Computed values

crystal & symmetry & case & theory & remark & result \\
\hline
the transition state of the gas-phase oxidative addition MoCl4 + H2S → MoH(SH)Cl4 & - & triplet path & ωB97X-D3(BJ) & - & breaking S–H bond length 3.54 angstrom; MBO(S–H) for the breaking bond 0.00; bond-forming Mo···S distance 2.56 angstrom; Mayer bond order (MBO) of the Mo–S bond being formed 0.61; bond-forming Mo···H distance 1.64 angstrom; Mayer bond order (MBO) of the Mo–H bond being formed 0.91 \\
sinoite (Si$_{2}$N$_{2}$O) & - & Al-B pair (Al$_{Si}$–B$_{Si}$), charge +1, spin 3/2, about C1 symmetry, nucleus: N with 1 B at 1.59 Å, 1 Si at 1.78 Å and 1 Al at 1.89 Å, with the most spin & r²SCAN on HSE06 geometries & - & quadrupolar coupling constant C$_{Q}$ for nitrogen-14 4.32 MHz; Voronoi atomic spin population ρ 0.790 electrons \\
reaction SiH$_{3}$CH$_{3}$* → CH$_{3}$* + SiH$_{3}$* on Ni/Si-terminated NiSi(111) precovered with 1.3 iPr-amd per nm² & - & 1.54 nm² cell, iPr-amd: N,N'-diisopropylacetamidinate & harmonic transition-state theory on r²SCAN+rVV10//rev-vdW-DF2 & the same calculation in rev-vdW-DF2 missed its lab check on clean surfaces' barriers; an adsorbed state may be short-lived; only an estimate, as no saddle converged & log10(k$_{f}$/s⁻¹) at 200 °C -0.4; log10(k$_{f}$/s⁻¹) at 300 °C 1.5; log10(k$_{f}$/s⁻¹) at 400 °C 2.8 \\
NbN & Fm$\bar{3}$m, no. 225 & sheared along [1$\bar{1}$0] on (111), cell otherwise free to relax & PBEsol & not checked against measurements; in r2SCAN the structure is unstable, or nearly so, even before it's strained; earlier instabilities weren't tested & shear strain (engineering) at peak stress 10.5 % \\
subsurface interstitial F under the Si-terminated PtSi(011) surface & - & axes b < a < c, 1.3 F atoms/nm², most stable site up to 2.37 Å deep & rev-vdW-DF2 & - & lowest of the three vibrational frequencies of F (host atoms fixed) 141 cm-1; second lowest of the three F normal-mode frequencies in a rigid host 251 cm-1; highest of the three F normal-mode frequencies in a rigid host 508 cm-1 \\
interstitial O in non-crystalline Ga-Zn oxide of metal ratio Ga:Zn = 2:1 & - & averaged across sites, E$_{F}$ at the CBM, relative to half the O$_{2}$ energy & HSE06 (relaxed in HSE06) & a learned potential made the glass; not checked against measurements, and a related check on crystals missed & formation energy at charge 0 1.09 eV; formation energy at charge -1 -0.18 eV; formation energy at charge -2 -2.18 eV \\
Mo(110)–monoclinic HfO$_{2}$(010)–Mo(110) junction with O added at an areal density of 5.6 nm⁻² & - & Hf atom (bonded to 6 O at 2.05 to 2.26 Å and 1 N at 2.09 Å; bonded to the added N; 3.2 Å into the monoclinic HfO2(010) from the electrode's outer plane) at N on O's site (1.7 Å into the monoclinic HfO2(010) from the electrode's outer plane) in a stack & r²SCAN ΔSCF & atoms' shifts narrowly missed their lab check; one small model of the interface; the shift's zero is unsure by a few tenths of an eV; the frozen core made Hf's shifts 21% too large in test molecules & binding-energy shift of the Hf 4f photoelectron line from its mean position in defect-free m-HfO$_{2}$(010) at 3–5.5 Å from the metal -0.81 eV \\
amorphous In-Ga-Zn oxide (In:Ga:Zn = 10:1:1) & - & O atom (bonded to 4 In; 3.32 Å from the defect) at interstitial H (charge +1; as a hydroxyl; nearest metals Zn at 2.5 Å, In at 2.8 Å, In at 2.9 Å, In at 3.0 Å and In at 3.0 Å) & LAK on r²SCAN geometries & such values missed their lab check; a learned potential made the glass; the structure isn't a minimum in HSE06; includes a lasting rearrangement of the glass & ¹⁷O quadrupolar coupling constant C_Q 1.34 MHz \\
4H-SiC & P6$_{3}$mc, no. 186 & Al-Cl pair (Al$_{Si}$–Cl$_{C}$), 4H polytype, charge -1, spin 1/2, on the hexagonal site of C and the quasi-cubic site of Si, about C1 symmetry, nucleus: C with 4 Si at 1.83 to 1.90 Å, 1.83 Å from the atom with the most spin & PBEsol on HSE06 geometries & - & ¹³C isotropic hyperfine parameter a$_{iso}$ 24.8 MHz; axial component b of the carbon-13 hyperfine tensor (A∥ = a + 2b) 1.97 MHz; Voronoi atomic spin population ρ 0.032 electrons \\
amorphous InGaZnO4 with 6.9 OH per nm² & - & band of the bend of OH bonded to Ga (the higher in wavenumber of 2 such; one mode per cell) at the reacting site before the step O-H* + O-ZnEt* → (O)2Zn* + C2H6 (earlier: ZnEt2 binds at O-H and loses Et as C2H6), 1.2 nm² cell & PBEsol & not checked against measurements; one small patch, and a learned potential made the glass & absolute IR intensity A per cell (E-field perpendicular to the surface) 17 km/mol \\
overall reaction ZrBr$_{4}$(g) + 4 SiH$_{4}$(g) = ZrSi$_{2}$(s) + 2 SiBr$_{2}$(g) + 8 H$_{2}$(g) & - & - & optB88-vdW//rev-vdW-DF2 & this method missed its lab check, putting depositions too far uphill & reaction energy without zero-point or thermal corrections 3.16 eV; Gibbs free energy change at 200 °C for gaseous reactants and products each at 1 bar 0.12 eV; Gibbs free energy change at 300 °C for gaseous reactants and products each at 1 bar -0.44 eV; Gibbs free energy change at 400 °C for gaseous reactants and products each at 1 bar -1.03 eV \\
Pt$_{2}$Si & I4/mmm, no. 139 & freestanding 0.41 nm (112) film, 2 atomic layers thick, [1$\bar{1}$0] transport direction, T = 300 K & RPBE on rescaled r²SCAN geometries & not checked against measurements & ballistic conductance divided by width (G$_{b}$/W) 3.45 G₀/nm; G$_{ballistic}$/A 0.648 ×10¹⁵ S/m²; (G$_{bal}$/A)/(G$_{bal}$/A)_bulk 1.22; CRTA conductivity divided by the bulk value at identical τ 0.713 \\
Si-terminated (021) surface of C49-TiSi$_{2}$ containing one Ag-on-Ti point defect at a depth of 4.5 Å & - & setting with a < c < b & RPBE on rescaled rev-vdW-DF2 geometries & the same calculation in rev-vdW-DF2 missed its lab check on pure metals; the real surface would probably be partly covered by its own adatoms & substitutional formation energy E$_{form}$ (Ag supplied by solid silver, Ti removed to solid titanium) 4.07 eV \\
the reaction CH3CH2OH* → CH3CH2O* + H* on Ru(0001) precovered with 1.9 (MeCp) per nm² & - & 1.59 nm² cell & optB88-vdW//rev-vdW-DF2 & not checked against measurements & reaction energy relative to isolated adsorbed species, without coadsorbate interactions -0.74 eV \\
HfZrO4 & Pc & Al on Zr's site next to Ga on Hf's site, polar orthorhombic phase, Hf and Zr in alternate (001) planes, charge -1, spin 1/2, about C1 symmetry, nucleus: Zr with 7 O at 2.01 to 2.42 Å, 2.42 Å from the atom with the most spin & DD-PBE0 on HSE06 geometries & this charge is never the stable one; the isotropic part is numerically unsure by about 3 MHz; the isotropic part lacks core polarization & ⁹¹Zr isotropic hyperfine coupling constant 6.56 MHz \\
wurtzite ZnO & P63mc & Cu on Zn's site next to N on O's site, charge -1, spin 1/2, about C3v symmetry, nucleus: Cu with 1 N at 1.87 Å and 3 O at 2.04 Å, part of the defect and with the most spin & HSE06 & not checked against measurements & ⁶³Cu NQCC (eQV_zz/h) -115 MHz; η$_{Q}$ 0.00 \\